Simulation summary

Compound & Space group & System & Theory & Work function [eV] \\
\hline
YScRhPt & P4mm & (110) surface, 7.0 Å film & r2SCAN meta-GGA & 3.6 \\
orthorhombic Ti3Sn(010) & - & slab thickness = 15.6 Å & MS1 & 4.0 \\